First-principles data

rhombohedral N₈TaY₃Zr₃ (space group R3̄m); r²SCAN; imaginary part of the interband dielectric function at 3 eV 4.4; imaginary part of the interband dielectric function at 5 eV 3.7
tetragonal Co₃Ga₁₆Sc₄ (space group P4/mmm); r²SCAN; imaginary part of the interband dielectric function at 3 eV 22; imaginary part of the interband dielectric function at 5 eV 10
monoclinic Ga₂Pt₈Sb (space group C2/m); r²SCAN; imaginary part of the interband dielectric function at 0.5 eV 79; imaginary part of the interband dielectric function at 0.75 eV 51; imaginary part of the interband dielectric function at 1 eV 37; imaginary part of the interband dielectric function at 1.25 eV 32; imaginary part of the interband dielectric function at 1.5 eV 27; imaginary part of the interband dielectric function at 2 eV 20
monoclinic Au₂Cu₈Si (space group C2/m); r²SCAN; imaginary part of the interband dielectric function at 0.5 eV 121; imaginary part of the interband dielectric function at 0.75 eV 56; imaginary part of the interband dielectric function at 1 eV 31; imaginary part of the interband dielectric function at 1.25 eV 16; imaginary part of the interband dielectric function at 1.5 eV 9.7; imaginary part of the interband dielectric function at 2 eV 8.0
monoclinic Ag₂Ba₃In₄ (space group C2/m); r²SCAN; imaginary part of the interband dielectric function at 0.5 eV 59; imaginary part of the interband dielectric function at 0.75 eV 48; imaginary part of the interband dielectric function at 1 eV 33; imaginary part of the interband dielectric function at 1.25 eV 27; imaginary part of the interband dielectric function at 1.5 eV 21; imaginary part of the interband dielectric function at 2 eV 14
monoclinic Ca₂N₄NbTa (space group P2/m); r²SCAN; imaginary part of the interband dielectric function at 3 eV 7.4; imaginary part of the interband dielectric function at 5 eV 3.4
monoclinic BaBi₄Sr (space group Pm); r2SCAN+rVV10; imaginary part of the interband dielectric function at 3 eV 12; imaginary part of the interband dielectric function at 5 eV 5.5
cubic CdHZr₃ (space group Pm3̄m); r²SCAN; imaginary part of the interband dielectric function at 0.5 eV 58; imaginary part of the interband dielectric function at 0.75 eV 58; imaginary part of the interband dielectric function at 1 eV 50; imaginary part of the interband dielectric function at 1.25 eV 44; imaginary part of the interband dielectric function at 1.5 eV 30; imaginary part of the interband dielectric function at 2 eV 15
orthorhombic CrFe₂Rh (space group Pmm2); r²SCAN; imaginary part of the interband dielectric function at 3 eV 20; imaginary part of the interband dielectric function at 5 eV 7.2
monoclinic As₂SeTe₃Y₆ (space group C2/m); r2SCAN+rVV10; imaginary part of the interband dielectric function at 3 eV 4.9; imaginary part of the interband dielectric function at 5 eV 9.4
Y4PdIn3 (space group P4/mmm); r²SCAN; imaginary part of the interband dielectric function at 3 eV 11; imaginary part of the interband dielectric function at 5 eV 8.0
MgTi3Rh4 (space group R-3m); r²SCAN; imaginary part of the interband dielectric function at 3 eV 22; imaginary part of the interband dielectric function at 5 eV 11
tetragonal BaNi2As2 (space group I4/mmm); r²SCAN; imaginary part of the interband dielectric function at 0.5 eV 42; imaginary part of the interband dielectric function at 0.75 eV 22; imaginary part of the interband dielectric function at 1 eV 12; imaginary part of the interband dielectric function at 1.25 eV 8.0; imaginary part of the interband dielectric function at 1.5 eV 8.4; imaginary part of the interband dielectric function at 2 eV 8.4
Sc3SnTe2 (space group C2/m); r2SCAN+rVV10; imaginary part of the interband dielectric function at 3 eV 9.0; imaginary part of the interband dielectric function at 5 eV 8.2
MoCo2Pt (space group I-4m2); r²SCAN; imaginary part of the interband dielectric function at 0.5 eV 68; imaginary part of the interband dielectric function at 0.75 eV 51; imaginary part of the interband dielectric function at 1 eV 46; imaginary part of the interband dielectric function at 1.25 eV 43; imaginary part of the interband dielectric function at 1.5 eV 40; imaginary part of the interband dielectric function at 2 eV 34
tetragonal CaGa₃Pd (space group I4mm); r²SCAN; imaginary part of the interband dielectric function at 0.5 eV 34; imaginary part of the interband dielectric function at 0.75 eV 33; imaginary part of the interband dielectric function at 1 eV 26; imaginary part of the interband dielectric function at 1.25 eV 30; imaginary part of the interband dielectric function at 1.5 eV 34; imaginary part of the interband dielectric function at 2 eV 16
tetragonal Be₂CuPt₃ (space group P4/mmm); r²SCAN; imaginary part of the interband dielectric function at 3 eV 13; imaginary part of the interband dielectric function at 5 eV 5.8
NiGaS2 (space group R3m); r²SCAN; imaginary part of the interband dielectric function at 3 eV 6.1; imaginary part of the interband dielectric function at 5 eV 5.4
cubic BaMg₁₃ (space group Fm3̄c); r²SCAN; imaginary part of the interband dielectric function at 3 eV 4.2; imaginary part of the interband dielectric function at 5 eV 0.96
Sr2In2Bi2P (space group C2/m); r2SCAN+rVV10; imaginary part of the interband dielectric function at 3 eV 11; imaginary part of the interband dielectric function at 5 eV 5.7
BaCaPt10 (space group Pmmm); r²SCAN; imaginary part of the interband dielectric function at 0.5 eV 100; imaginary part of the interband dielectric function at 0.75 eV 54; imaginary part of the interband dielectric function at 1 eV 49; imaginary part of the interband dielectric function at 1.25 eV 39; imaginary part of the interband dielectric function at 1.5 eV 29; imaginary part of the interband dielectric function at 2 eV 22
Nb7Rh (space group R-3m); r²SCAN; imaginary part of the interband dielectric function at 3 eV 18; imaginary part of the interband dielectric function at 5 eV 15
Ti2Ge (space group I4/mcm); r²SCAN; imaginary part of the interband dielectric function at 3 eV 13; imaginary part of the interband dielectric function at 5 eV 13
orthorhombic As₂IrLa (space group Cmcm); r²SCAN; imaginary part of the interband dielectric function at 3 eV 13; imaginary part of the interband dielectric function at 5 eV 9.1